{"compound": "NiPtZn", "space_group": "Amm2", "method": "r2SCAN", "magnetic moment [μ_B/atom]": 0.13}